Computed values

formula & symmetry & functional & result \\
\hline
LaAgZnAl$_2$ & I$\bar{4}$m2, No. 119 & r2SCAN & shortest Al–Al bond length 2.59 angstrom; Ag–Al nearest-neighbor distance 2.60 angstrom; Zn–Al nearest-neighbor distance 2.60 angstrom; La–Al nearest-neighbor distance 3.39 angstrom \\
TiNiGa & P$\bar{6}$m2, No. 187 & r2SCAN & Ni–Ga nearest-neighbor distance 2.38 angstrom; Ti–Ni nearest-neighbor distance 2.76 angstrom \\
CuPSe$_3$ & R$\bar{3}$, No. 148 & r2SCAN+rVV10 & P–Se nearest-neighbor distance 2.19 angstrom; Cu–Se nearest-neighbor distance 2.59 angstrom \\
Y$_3$Zn$_9$Si$_2$ & Immm, No. 71 & r2SCAN & Zn–Si nearest-neighbor distance 2.47 angstrom; shortest Zn–Zn bond length 2.48 angstrom; Y–Zn nearest-neighbor distance 3.04 angstrom \\
LaRuBN & P4/nmm, No. 129 & r2SCAN & B–N nearest-neighbor distance 1.47 angstrom; Ru–B nearest-neighbor distance 2.27 angstrom; La–N nearest-neighbor distance 2.55 angstrom \\
PdAl$_4$Si & I4$_1$/amd, No. 141 & r2SCAN & Pd–Al nearest-neighbor distance 2.53 angstrom; Al–Si nearest-neighbor distance 2.60 angstrom \\
Pd$_4$Ga$_3$Al & R3, No. 146 & r2SCAN & Pd–Al nearest-neighbor distance 2.54 angstrom; Pd–Ga nearest-neighbor distance 2.55 angstrom \\
PtCd$_4$ & Im$\bar{3}$m, No. 229 & r2SCAN & Pt–Cd nearest-neighbor distance 2.70 angstrom \\
Ca(HSeO$_3$)$_2$·H$_2$O & P$\bar{1}$, No. 2 & r2SCAN & H–O nearest-neighbor distance 0.98 angstrom; Se–O nearest-neighbor distance 1.67 angstrom; Ca–O nearest-neighbor distance 2.39 angstrom \\
Sr$_6$Bi$_3$Sb & P2$_1$/c, No. 14 & r2SCAN+rVV10 & Sr–Sb nearest-neighbor distance 3.19 angstrom; Sr–Bi nearest-neighbor distance 3.24 angstrom \\
C2H2N4O2 & P21/c & r2SCAN+rVV10 & H–N nearest-neighbor distance 1.04 angstrom; C–H nearest-neighbor distance 1.08 angstrom; O–N nearest-neighbor distance 1.22 angstrom; C–N nearest-neighbor distance 1.32 angstrom \\
Zn$_3$Ga$_2$Al & P6$_3$/mmc, No. 194 & r2SCAN & shortest Al–Al bond length 2.80 angstrom; shortest Ga–Ga bond length 2.80 angstrom; shortest Zn–Zn bond length 2.80 angstrom \\
Fr$_2$KAmF$_6$ & Fm$\bar{3}$m, No. 225 & r2SCAN & Am–F nearest-neighbor distance 2.27 angstrom; K–F nearest-neighbor distance 2.57 angstrom; Fr–F nearest-neighbor distance 3.42 angstrom \\
TlCuHgSe$_2$ & P2/c, No. 13 & r2SCAN+rVV10 & Cu–Se nearest-neighbor distance 2.25 angstrom; Hg–Se nearest-neighbor distance 2.71 angstrom; Tl–Se nearest-neighbor distance 3.17 angstrom \\
Nb$_4$Ru$_5$Ir & P$\bar{1}$, No. 2 & r2SCAN & Nb–Ru nearest-neighbor distance 2.64 angstrom; Nb–Ir nearest-neighbor distance 2.67 angstrom \\
C14H12MnN6O6 & P21/c & r2SCAN+rVV10 & O–H nearest-neighbor distance 0.98 angstrom; N–H nearest-neighbor distance 1.03 angstrom; C–H nearest-neighbor distance 1.08 angstrom; C–O nearest-neighbor distance 1.24 angstrom; C–N nearest-neighbor distance 1.31 angstrom; shortest C–C bond length 1.38 angstrom \\